DFT results

With r²SCAN on r²SCAN+rVV10 geometries, we obtain for a surface Cu atom (bonded to 8 Cu, and to Zr of the adsorbate; 0.3 Å below the adsorbate-free surface's top heavy atom) beside intact adsorbed ZrCl4 on clean (100) surface of copper (adsorbed at a surface density of 0.99 × 10¹⁴ per cm²) a Bader atomic charge q(Cu) in the electronic ground state of -0.40 e and a final-state Bader charge of Cu, including the core-hole charge of 0.04 e.